compound & space group & method & average volume per atom [Å^3/atom] \\
\hline
V$_{3}$TaSi$_{2}$C$_{2}$ & P3m1 & r2SCAN+SOC & 11.8 \\